We ran HISS on a two-Si-backed N dangling-bond trap near Si3N4 on polar-face Al0.25Ga0.75N (3.3 Å into the amorphous Si3N4 from interface 2, the N face, (000-1), of Al0.25Ga0.75N against Si3N4, total charge 0, reaction: N• + H2 → N-H + H) (remark: one path at one site in one model; the released atom ends up bonded, not free; an end point may not be fully relaxed; the path dips below its end; not checked against measurements) and found that its ΔEFS vs. DB⁰ + H2(g) is -1.31 eV.
When a shorted capacitor of polar (Pca21) Hf0.5Zr0.5O2 (111) between Au(111) electrodes (6 cation planes thick, ordered alloy, fcc Au strained to fit the film, abrupt single-domain model, polarization counted from cubic fluorite, at the interface that the polarization points away from) is calculated with r2SCAN+rVV10 (remark: not checked against measurements; the electrode is strained by up to 7.2%; an electrode reconstructed), the d_int (last cation plane of the film to first plane of the electrode) is 3.46 Å, the buckling of the interfacial electrode plane is 1.64 Å, the net Bader charge on the half of the electrode adjacent to the interface is 0.65 e/nm², the average net charge on the film's outermost oxygen atoms from Bader analysis is -1.26 e and the greatest out-of-plane protrusion of the film's O atoms past its interfacial cation layer is 1.15 Å.
When the reaction SiBr2* → SiBr* + Br* on Si-terminated C54-TiSi2(111) precovered with 17.6 Si per nm² (1.36 nm² cell) is calculated with harmonic transition-state theory on rev-vdW-DF2 (remark: this method missed its lab check on clean surfaces' barriers; the surface itself rearranges; the layer rearranges into a lower form than its reference; the layer has a lower arrangement that the search missed; the barrier may be far too high, as the path may not begin at the reactant's lowest pose; the search may have missed a lower arrangement of the layer), the log10(kf/s⁻¹) at 200 °C is 7.3, the log10(kf/s⁻¹) at 300 °C is 8.2, the log10(kf/s⁻¹) at 400 °C is 8.9 and the log10(k_rev/s⁻¹) at 300 °C, per site at unit coverages is 4.7.
When HfI4 adsorbed on a full inhibitor layer of 3-hexyne (bound by hexyne → C6H9* + ½ H2; 3.2 per nm²), less one molecule per cell, on Ru(0001) (clean surface) (surface cell area 1.57 nm²) is calculated with optB88-vdW//r2SCAN+rVV10 (remark: not checked against measurements; it binds more strongly between the inhibitors), the ΔE_ads for the molecularly adsorbed state (negative = stable) is -0.66 eV.
When a substitutional Be impurity at the Zn site in zinc blende ZnSe [F-43m] (charge state 0, 1×10²⁰ defects per cm³) is calculated with HSE06 (partly with r2SCAN force constants) + T-matrix and Boltzmann transport (remark: the same calculation in r2SCAN missed its lab check; a lower structure may have been missed; this charge state may not be the stable one), the average phonon-defect relaxation rate 1/τ at 0.5 THz, mass mismatch only is 0.013 ns⁻¹, the average phonon-defect relaxation rate 1/τ at 1 THz, mass mismatch only is 0.25 ns⁻¹, the average phonon-defect relaxation rate 1/τ at 1.5 THz, mass mismatch only is 1.7 ns⁻¹, the average phonon-defect relaxation rate 1/τ at 2 THz, mass mismatch only is 9.2 ns⁻¹ and the average phonon-defect relaxation rate 1/τ at 3 THz, mass mismatch only is 51 ns⁻¹.
We ran r2SCAN+rVV10 on tetragonal BaTiO3, 180° DW, (100) wall plane, V_O at the wall (a and b constrained to SrTiO3 substrate values, total defect charge q = +2, defect at x, y, z = (0.5, 0, 0.5) in the non-polar parent phase cell, one per 65 Å² of wall area, no bowing or kinks during wall motion) (remark: not checked against measurements; uncorrected for its images' field, which can attract the wall) and found that its migration barrier for the domain-wall step through the defect, easier direction is 0.285 eV, its energy barrier for the domain wall to step through the defect in the harder direction is 0.285 eV, its highest overall energy barrier for domain-wall motion past the defect in the easier direction is 0.299 eV and its Ea for domain-wall motion past the defect (overall, hard direction) is 0.299 eV.
We ran r2SCAN+SOC on MnP-type PdSi (remark: not checked against measurements) and found that its SF, summed over both spins is 22.0 Å⁻², its average Fermi velocity is 8.35 ×10⁵ m/s and its density of states at the Fermi level is 0.251 states/(eV atom).
We ran rev-vdW-DF2 on the bcc W(110) / one sheet of 2H-MoS2 / bcc W(110) junction (layers from the bottom up, 6:5:6 surface unit cells, at most 1.2% strain, close-packed rows turned 19° then 19° layer by layer, zigzag rows for the sheet) (remark: the same calculation in r2SCAN missed its lab check; an idealized interface) and found that its work of adhesion (between the 2H-MoS2 and the upper W) is 1.73 J/m².
We ran r2SCAN on the tungsten silicide WSi2 [I4/mmm] (C11b structure, [001] tension at a constant hydrostatic pressure of 8 GPa, other stress components relaxed, stress and strain relative to the hydrostatic state) and found that its volume change at 1% tensile strain is 0.6 %, its volume change at 2.5% tensile strain is 1.5 %, its volume change at 5% tensile strain is 3.1 % and its volume change at 7.5% tensile strain is 4.6 %.
When the surface reaction CH3C(C)CH_ads → CH3C(C)C_ads + H_ads on single-crystal Ir(111) is calculated with harmonic transition-state theory on rev-vdW-DF2 (remark: this method missed its lab check on barriers), the log10(kf/s⁻¹) at 200 °C is 5.3, the log10(kf/s⁻¹) at 300 °C is 6.7, the log10(kf/s⁻¹) at 400 °C is 7.7 and the log10(k_rev/s⁻¹) at 300 °C, per site at unit coverages is 8.6.
We ran optB88-vdW on rev-vdW-DF2 geometries on an ordered monolayer of the amine C10H6F17N (R-NH2 → RNH2*, R = 1H,1H,2H,2H-perfluorodecyl) on (-111) face of bare monoclinic HfO2 (remark: this kind of calculation missed its lab check) and found that its grafting density σ with the lower energy per molecule (tested at 2.29 and 3.44) is 2.29 molecules/nm².
When pentakis(dimethylamido)tantalum adsorbed on a full inhibitor layer of (dimethylamino)trimethylsilane (bound by SiMe3(NMe2) → SiC5H14N* + ½ H2; 2.0 per nm²), less one molecule per cell, on W(110) (clean surface) (surface cell area 1.48 nm²) is calculated with rev-vdW-DF2//r2SCAN+rVV10 (remark: not checked against measurements; its electronic state is in doubt), the ΔE_ads for the molecularly adsorbed state (negative = stable) is -1.14 eV.